Simulation summary

compound & case & theory & remark & nuclear quadrupole coupling constant C_Q of ¹⁷O [MHz] \\
\hline
amorphous InGaZnO4 & O atom (bonded to 1 In, 1 Ga and 2 Zn; 3.22 Å from the defect) at an O vacancy holding one H (charge +1; as H on metal; the missing O was bonded to 1 In, 1 Ga and 1 Zn; nearest metals Ga at 1.7 Å, Zn at 2.1 Å, In at 2.3 Å, Zn at 2.8 Å and Zn at 3.0 Å) & HSE06 on r2SCAN geometries & such values missed their lab check; a learned potential made the glass & 1.77 \\